DFT results

PET-MAD, by classical dynamics gives Ba2O6SnZr [No. 225] (element: O, temperature: 1200, vacancies: 2) an activation energy of O's diffusion with 2% of its sites empty, in dynamics under a universal potential of 1.36 eV.